First-principles data

According to transition-state theory on optB88-vdW//r²SCAN+rVV10, tetrakis(dimethylamido)hafnium adsorbed on a full inhibitor layer of (dimethylamino)trimethylsilane (bound by SiMe3(NMe2) → SiC5H14N* + H*; 2.7 per nm²) on bare CoSi₂(111) slab with a Si-Co-Si top trilayer (1.10 nm² supercell, gas pressure 10 Pa) (remark: not checked against measurements; with estimated vibrations) has a log10 of the equilibrium fractional coverage by the intact molecule, ignoring reactions (250 °C) of -6.6. According to rev-vdW-DF2//r²SCAN+rVV10, RuO4 adsorbed on aminated m-HfO₂(001) (3.8 μ-NH₂ and 3.8 μ-OH per nm²) (slab cell with a surface area of 1.06 nm²) (remark: not checked against measurements; includes a rearrangement of the surface; the slab has a lower form) has a molecular adsorption energy (negative if bound) of -0.67 eV. According to HSE06-D3(BJ)//r²SCAN+rVV10, the reaction O-H* + MoO2Cl2 → O-MoO2Cl* + HCl at a full inhibitor layer of pyridine (bound by pyridine → C5H4N* + H*; 2.0 per nm²) on amorphous MoO₃, OH coverage 4.1 nm⁻² (native MoOx model) (slab cell with a surface area of 1.46 nm²) (remark: not checked against measurements; a structure isn't fully relaxed; one patch of a glass that a learned potential made) has a reaction energy (from the separated reactants to the separated products) of -0.51 eV. According to rev-vdW-DF2//r²SCAN+rVV10, the reaction [C2H5O]* + Hf(NMe2)4 → NMe2* + [C2H5O]Hf(NMe2)3 (Hf(NMe2)4 = tetrakis(dimethylamido)hafnium) at a full inhibitor layer of ethanol (bound by EtOH → C2H5O* + ½ H2; 4.7 per nm²) on clean (111) surface of copper (slab cell with a surface area of 1.48 nm²) (remark: not checked against measurements; from a constrained structure, not a true saddle; the top may be a constrained point on the way into the layer) has a transition-state energy (relative to the separated reactants) of 0.25 eV. At the r²SCAN+rVV10 level, tricarbonyl(1,3-cyclohexadiene)ruthenium adsorbed on a full inhibitor layer of trimethoxy(propyl)silane (bound by Si(nPr)(OMe)3 → SiC5H13O2* + CH3O*; 1.7 per nm²) on pristine (100) surface of TiN (slab cell with a surface area of 1.78 nm²) shows a shortest distance from the molecule's O to the surface's Ti of 2.29 Å, a height of the precursor's Ru above the undisturbed layer's top heavy atom of 0.7 Å and a net Bader charge of the adsorbed molecule of -0.09 e. According to r²SCAN+rVV10, MoF6 adsorbed on a full inhibitor layer of butanal (bound by butanal → C4H7O* + ½ H2; 4.0 per nm²) on clean (110) surface of tungsten (slab cell with a surface area of 1.48 nm²) (remark: the adsorbed precursor is ionized, so this holds only at about one per cell) has a shortest distance from the molecule's F to an inhibitor's H of 2.22 Å, a height of the precursor's Mo above the undisturbed layer's top heavy atom of 0.9 Å and a net Bader charge of the adsorbed molecule of -0.70 e. According to transition-state theory on optB88-vdW//r²SCAN+rVV10, the reaction MoCl5 → MoCl4* + Cl* on bare Ru(10-10) (0.92 nm² cell, gas at 10 Pa) (remark: r2SCAN+rVV10 missed its lab check on sticking probabilities; its electronic state is in doubt; r2SCAN+rVV10's magnetism here may be an artefact) has a Arrhenius activation energy of the reaction from the adsorbed state (250 °C) of 0.21 eV, a log10 of the rate constant of the reaction from the adsorbed state in s⁻¹ (250 °C) of 10.8 and a log10 of the reaction probability per collision (250 °C) of 0.0. According to rev-vdW-DF2//r²SCAN+rVV10, the reaction Si-H* + MoOCl4 → Si-Cl* + MoHOCl3 on Si(110) slab with one H adsorbed on each Si atom of the top layer (slab cell with a surface area of 1.25 nm²) (remark: r2SCAN+rVV10 missed its lab check on barriers; the path was followed in a higher electronic state) has a transition-state energy (relative to the separated reactants) of 0.69 eV. According to r²SCAN+rVV10, the reaction C10H23OSi* + H2 → C10H24OSi + H* at a full inhibitor layer of (dimethylamino)dimethyl(octyl)silane (bound by SiMe2(nOct)(NMe2) + H* → SiC10H23* + C2H7N; 2.7 per nm²) on a-Al₂O₃ slab with 7.2 surface OH per nm² (slab cell with a surface area of 1.11 nm²) (remark: this method missed its lab check on layers' densities and losses; crowded by its periodic images; includes a surface proton's move; one patch of a glass that a learned potential made; the slab has a lower form) has an activation barrier (from the adsorbed state) of 1.82 eV. According to RPBE//r²SCAN+rVV10, the reaction Hf(OtBu)4 → Hf(OtBu)3* + OtBu* (Hf(OtBu)4 = tetrakis(tert-butoxo)hafnium) on pristine (110) surface of NiAl (slab cell with a surface area of 0.92 nm²) (remark: not checked against measurements) has a reaction energy (from the separated reactants to the adsorbed products) of 3.67 eV. At the transition-state theory on rev-vdW-DF2//r²SCAN+rVV10 level, bis(ethylcyclopentadienyl)ruthenium adsorbed on a full inhibitor layer of butanethiol (bound by BuSH → C4H9S* + ½ H2; 7.0 per nm²) on clean (111) surface of rhodium (0.99 nm² supercell, gas pressure 10 Pa) (remark: not checked against measurements; its electronic state is in doubt; r2SCAN+rVV10's magnetism here may be an artefact; with estimated vibrations) shows a log10 of the equilibrium fractional coverage by the intact molecule, ignoring reactions (250 °C) of -10.1. At the transition-state theory on ωB97M-V//r²SCAN+rVV10 level, bis(1-dimethylamino-2-propoxo)nickel adsorbed on a-SiO₂ slab with 4.1 surface OH per nm² (slab cell with a surface area of 1.45 nm²) (remark: not checked against measurements; one patch of a glass that a learned potential made; the slab has a lower form) shows a Arrhenius activation energy of molecular desorption (250 °C) of 1.90 eV, a log10 of the rate constant of molecular desorption in s⁻¹ (150 °C) of -3.6, a log10 of the rate constant of molecular desorption in s⁻¹ (250 °C) of 0.8, a log10 of the rate constant of molecular desorption in s⁻¹ (350 °C) of 3.7 and a log10 of the rate constant of molecular desorption in s⁻¹ (450 °C) of 5.8. According to transition-state theory on optB88-vdW//r²SCAN+rVV10, the reaction [C8H17O3P]H* + HfCp(NMe2)3 → [C8H17O3P]Hf(C5H5)(NMe2)2* + HNMe2 (HfCp(NMe2)3 = (cyclopentadienyl)tris(dimethylamido)hafnium) at a full inhibitor layer of octylphosphonic acid (bound by OctPO3H2 + NH2* → PC8H18O3* + NH3; 4.3 per nm²), less one molecule per cell, on non-crystalline Si₃N₄ with 4.3 surface NH₂ and 4.3 surface NH per square nanometer (1.16 nm² supercell, gas pressure 10 Pa) (remark: not checked against measurements; its edge-sharing tetrahedra may be unusually reactive; one patch of a glass that a learned potential made; the reference layer relaxed to a lower form; the slab has a lower form; with estimated vibrations) has a log10 of the net rate per site in s⁻¹, ignoring competing reactions (150 °C) of -16.7, a log10 of the net rate per site in s⁻¹, ignoring competing reactions (250 °C) of -14.7 and a log10 of the net rate per site in s⁻¹, ignoring competing reactions (350 °C) of -13.3. According to r²SCAN+rVV10, the reaction O-H* + Ru(cymene)(chd) → O-Ru(cymene)(chd·H)* (Ru(cymene)(chd) = (1,3-cyclohexadiene)(p-cymene)ruthenium) on wurtzite CoO(0001) with 5.7 bridging OH per nm² (a model of native cobalt oxide) (slab cell with a surface area of 1.40 nm²) (remark: not checked against measurements) has a reaction energy (from the separated reactants to the adsorbed products) of -0.95 eV. At the transition-state theory on rev-vdW-DF2//r²SCAN+rVV10 level, the reaction [C4H9S]* + MoCl5 → Cl* + [C4H9S]MoCl4 at a full inhibitor layer of butanethiol (bound by BuSH + OH* → C4H9S* + H2O; 3.1 per nm²), less one molecule per cell, on amorphous Ta2O5 with 4.7 OH per nm² (1.27 nm² cell, gas at 10 Pa) (remark: not checked against measurements; one patch of a glass that a learned potential made; the slab has a lower form; with estimated vibrations) shows a Arrhenius activation energy of the reaction from the adsorbed state (400 °C) of 0.18 eV, a log10 of the rate constant of the reaction from the adsorbed state in s⁻¹ (400 °C) of 11.9 and a log10 of the reverse rate constant in s⁻¹ (400 °C) of 12.3. At the r²SCAN+rVV10 level, the reaction O-H* + MoF6 → O-MoF5* + HF on rutile SnO₂(110) bearing 4.7 on-top (terminal) OH and 4.7 bridging OH per square nanometre (slab cell with a surface area of 1.29 nm²) (remark: other bonds change too; sensitive to the slab's thickness) shows a Bader charge of the reacting H atom at the transition state of 0.72 e, a Bader charge of the reacting Mo atom at the transition state of 3.14 e and a Bader charge of the reacting F atom at the transition state of -0.78 e.